DFT results

## unmodified gold (111), ordered monolayer of the sulfonic acid C6H6O3S (R-SO3H → RSO3* + ½ H2, R = phenyl)
r2SCAN+rVV10 on rev-vdW-DF2 geometries results
remark: this kind of calculation missed its lab check; without the herringbone reconstruction
SAM packing density with the lowest energy per adsorbate (3.43 vs 3.92 vs 4.58): 4.58 molecules/nm²

## Al2O3(0001) (α phase, clean surface), ordered monolayer of the carboxylic acid C7H5F9O2 (R-COOH → RCOO* + H*, R = 1H,1H,2H,2H-perfluorohexyl, H* on a surface anion)
BEEF-vdW on rev-vdW-DF2 geometries results
remark: this kind of calculation missed its lab check; at one density or more, includes a rearrangement of the surface; at one density or more, a surface atom has sunk, which raises the work function, and another form may be as low
SAM packing density with the lowest energy per adsorbate (2.04 vs 2.56 vs 3.41): 3.41 molecules/nm²

## pristine AlN(10-10), ordered monolayer of the carboxylic acid C12H22O2 (R-COOH → RCOO* + H*, R = undec-10-enyl, H* on a surface anion)
r2SCAN+rVV10 on rev-vdW-DF2 geometries results
remark: this kind of calculation missed its lab check
SAM packing density with the lowest energy per adsorbate (2.59 vs 3.24 vs 4.32): 3.24 molecules/nm²

## hydroxylated rutile SnO2(110), with 4.7 terminal OH and 4.7 bridging OH per nm², ordered monolayer of the silanetriol C4H12O3Si (O-H* + R-Si(OH)3 → O-Si(OH)2R* + H2O, R = butyl)
optB88-vdW on rev-vdW-DF2 geometries results
remark: this kind of calculation missed its lab check; sensitive to the slab's thickness; the silanes aren't cross-linked; at one density or more, includes a rearrangement of the surface
grafting density that minimizes the energy per molecule (candidates 3.11 and 4.66): 3.11 molecules/nm²

## pristine RuAl(110), ordered monolayer of the alcohol C10H5F17O (R-OH → RO* + ½ H2, R = 1H,1H,2H,2H-perfluorodecyl)
optB88-vdW on rev-vdW-DF2 geometries results
remark: this kind of calculation missed its lab check; r2SCAN+rVV10's magnetism here may be an artefact
SAM packing density with the lowest energy per adsorbate (2.28 vs 2.66 vs 3.19): 3.19 molecules/nm²

## clean monoclinic ZrO2(-111), ordered monolayer of the alcohol C10H5F17O (R-OH → RO* + H*, R = 1H,1H,2H,2H-perfluorodecyl, H* on a surface anion)
BEEF-vdW on rev-vdW-DF2 geometries results
remark: this kind of calculation missed its lab check; at one density or more, protons moved, so the layer isn't quite the equation's product
grafting density that minimizes the energy per molecule (candidates 2.25 and 3.38): 2.25 molecules/nm²

## OH-terminated 4H-SiC(0001), one OH per outermost Si atom, ordered monolayer of the aminosilane C6H17NSi (O-H* + R-SiMe2(NMe2) → O-SiMe2R* + HNMe2, R = ethyl)
optB88-vdW on rev-vdW-DF2 geometries results
remark: this kind of calculation missed its lab check; on the hexagonally stacked one of this polytype's two terraces
SAM packing density with the lowest energy per adsorbate (2.04 vs 2.44 vs 3.05): 2.04 molecules/nm²

## adsorbate-free hexagonal-phase La2O3(0001), ordered monolayer of the carboxylic acid C11H5F17O2 (R-COOH → RCOO* + H*, R = 1H,1H,2H,2H-perfluorodecyl, H* on a surface anion)
r2SCAN+rVV10 on rev-vdW-DF2 geometries results
remark: this kind of calculation missed its lab check; at one density or more, includes a rearrangement of the surface
SAM packing density with the lowest energy per adsorbate (2.49 vs 2.99 vs 3.74): 3.74 molecules/nm²

## bare Al(111), ordered monolayer of the carboxylic acid C12H24O2 (R-COOH → RCOO* + ½ H2, R = undecyl)
rev-vdW-DF2 results
remark: this kind of calculation missed its lab check
SAM packing density with the lowest energy per adsorbate (3.63 vs 4.15 vs 4.84): 4.15 molecules/nm²

## pristine NiAl(110), ordered monolayer of the thiol C11H24S (R-SH → RS* + ½ H2, R = undecyl)
r2SCAN+rVV10 on rev-vdW-DF2 geometries results
remark: this kind of calculation missed its lab check
grafting density that minimizes the energy per molecule (candidates 3.46 and 4.33): 3.46 molecules/nm²

## unmodified silver (111), ordered monolayer of the carboxylic acid C13H23F3O2 (R-COOH → RCOO* + ½ H2, R = 12,12,12-trifluorododecyl)
BEEF-vdW on rev-vdW-DF2 geometries results
remark: this kind of calculation missed its lab check
SAM packing density with the lowest energy per adsorbate (3.47 vs 3.97 vs 4.63): 3.97 molecules/nm²

## bare Pd(111), ordered monolayer of the carboxylic acid C19H38O2 (R-COOH → RCOO* + ½ H2, R = octadecyl)
r2SCAN+rVV10 on rev-vdW-DF2 geometries results
remark: this kind of calculation missed its lab check; r2SCAN+rVV10's magnetism here may be an artefact
SAM packing density with the lowest energy per adsorbate (3.81 vs 4.36 vs 5.09): 4.36 molecules/nm²